At the LC-ωPBE level, a Ge•(O₂Ge) dangling bond near the Ge(001)/GeO2 boundary in interface model 2 (1.1 Å into the amorphous GeO2 from interface 1, total charge 0, reaction: Ge• + HCl → Ge-Cl + H) (remark: one path at one site in one model; the released atom ends up bonded, not free; may include a change elsewhere in the stack; not checked against measurements) shows an energy of the transition state with respect to the neutral dangling bond plus free HCl of 0.78 eV.
At the r2SCAN+rVV10 level, a Si dangling bond (backed by two Si and one O) near the interface of HfO2 on Si(001) (0.4 Å into the Si from interface 1, the upper (001) face of Si against HfO2, total charge 0, reaction: Si• + HCl → Si-Cl + H) (remark: one path at one site in one model; the released atom ends up bonded, not free; a doubtful saddle; no saddle lies above both ends; more than one step, with one saddle converged; r2SCAN's zero-point terms may not suit the hybrids; not checked against measurements) shows an energy of the transition state with respect to the neutral dangling bond plus free HCl of 0.67 eV.